Simulation summary

According to transition-state theory on optB88-vdW//r2SCAN+rVV10, bis(ethylcyclopentadienyl)ruthenium adsorbed on a full inhibitor layer of 1,3-diisopropylimidazol-2-ylidene (bound by IiPr → C9H15N2* + ½ H2; 1.7 per nm²), less one molecule per cell, on bare TiN(100) slab (1.78 nm² periodic slab, gas held at 10 Pa) (remark: not checked against measurements; its electronic state is in doubt; with estimated vibrations) has a log10(θ) at adsorption-desorption equilibrium for the intact molecule, 250 °C, reactions ignored of -2.3. At the rev-vdW-DF2//r2SCAN+rVV10 level, the reaction Ru(tmm)(CO)3 → Ru(tmm)(CO)2* + CO (Ru(tmm)(CO)3 = tricarbonyl(trimethylenemethane)ruthenium) at a full inhibitor layer of butanethiol (bound by BuSH + F* → C4H9S* + HF; 4.2 per nm²), less one molecule per cell, on F-terminated amorphous HfO₂ (6.7 F nm⁻²) (1.19 nm² surface unit cell) (remark: not checked against measurements; one patch of a glass that a learned potential made; the slab has a lower form) shows a saddle-point energy relative to the isolated reactants of 1.24 eV, an activation barrier relative to the adsorbed state of 1.88 eV, a ΔETS, inhibited minus uninhibited surface, each at its best site of 0.34 eV, a reaction energy with the products still adsorbed, referenced to the separated reactants of 1.10 eV and a reaction energy to the fully separated products, referenced to the separated reactants of 1.11 eV. At the r2SCAN+rVV10 level, the reaction CoCp(CO)2 → Co(CO)2* + C5H5* (CoCp(CO)2 = dicarbonyl(cyclopentadienyl)cobalt) on clean Cu(111) surface (0.88 nm² surface unit cell) (remark: this method missed its lab check on barriers; a lower path may exist; a structure isn't fully relaxed; its electronic state is in doubt; the path was followed in a higher electronic state; the saddle may be that of another motion) shows an activation barrier relative to the adsorbed state of 0.60 eV and a saddle-point energy relative to the isolated reactants of -0.74 eV. According to ωB97M-V//r2SCAN+rVV10, the reaction Hf(NMe2)4 → Hf(NMe2)3* + NMe2* (Hf(NMe2)4 = tetrakis(dimethylamido)hafnium) at a full inhibitor layer of aniline (bound by aniline → aniline*; 0.9 per nm²) on amorphous Al2O3 with 7.2 F per nm² (1.11 nm² cell) (remark: not checked against measurements; in the adsorbed product the ligand only bridges to the surface; one patch of a glass that a learned potential made; the slab has a lower form) has a reaction energy with the products still adsorbed, referenced to the separated reactants of -2.13 eV. According to optB88-vdW//r2SCAN+rVV10, the reaction RuCp2 → Ru(C5H5)* + C5H5* (opening one of the surface's Si-O bonds; RuCp2 = bis(cyclopentadienyl)ruthenium) on amorphous SiO2 with 4.1 F per nm² (1.45 nm² cell) (remark: r2SCAN+rVV10 missed its lab check on barriers; one patch of a glass that a learned potential made; the slab has a lower form) has an activation barrier relative to the adsorbed state of 3.25 eV and a saddle-point energy relative to the isolated reactants of 2.44 eV. At the optB88-vdW//r2SCAN+rVV10 level, the reaction Hf(NMe2)4 → C8H23HfN4* + H* (by C-H scission; Hf(NMe2)4 = tetrakis(dimethylamido)hafnium) at a full inhibitor layer of butanethiol (bound by BuSH → C4H9S* + ½ H2; 6.1 per nm²), less one molecule per cell, on clean W(110) surface (1.48 nm² surface unit cell) (remark: not checked against measurements; a higher saddle may lie on the way; an unconfirmed saddle; the reference layer relaxed to a lower form) shows a saddle-point energy relative to the isolated reactants of 2.03 eV, an activation barrier relative to the adsorbed state of 2.90 eV and a ΔETS, inhibited minus uninhibited surface, each at its best site of 4.95 eV. At the r2SCAN+rVV10 level, the reaction Ru(tmm)(CO)3 → Ru(tmm)(CO)2* + CO* (Ru(tmm)(CO)3 = tricarbonyl(trimethylenemethane)ruthenium) at a full inhibitor layer of FC6H4NH2 (bound by FC6H4NH2 → C6H5NF* + ½ H2; 2.5 per nm²), less one molecule per cell, on clean Ru(0001) surface (1.57 nm² surface unit cell) shows a Bader net atomic charge of the reacting C at the saddle point of 0.52 e. At the transition-state theory on HSE06-D3(BJ)//r2SCAN+rVV10 level, the reaction Mo(PhEt)* + H2 → MoH(PhEt)* + H* (with that H on an atom that held the fragment) on amorphous WO3 with 4.1 OH per nm² (a model of tungsten's native oxide), carrying the product of Mo(PhEt)2 → Mo(PhEt)* + PhEt (1.46 nm² periodic slab, gas held at 10 Pa) (remark: not checked against measurements; a higher saddle may lie on the way; a lower path may exist; a spin crossing wasn't calculated; one patch of a glass that a learned potential made; the precursor's own reaction is doubtful; with estimated vibrations) shows a log10 k_fwd (k_fwd in s⁻¹, adsorbed reactant) at 250 °C of 1.9.